Calculations on Na2O (P42/mnm) with HSE06 yield a calculated bandgap of 2.37 eV.
With TPSSh, we obtain for ordered In0.5Ga0.25Al0.25N (Imm2) (+2% biaxial strain in the (001) plane) a calculated bandgap of 0.97 eV.
Calculations on ordered Cs2AgP0.5As0.5 (Amm2) (-0.8% biaxial strain in the (100) plane) with r²SCAN yield a calculated bandgap of 1.24 eV.
Calculations on NaK3ZrSe2S2 (Cmm2) with HSE06 yield a calculated bandgap of 3.42 eV.